First-principles data

Task: estimate the r²SCAN result for HfTi₄N₄ (C2/m).
Answer: bulk modulus K 233 GPa